First-principles data

Rh4SbTe3 (space group P-6m2) was studied in r²SCAN, where its total magnetic moment per atom equals 0.00 Bohr magnetons per atom.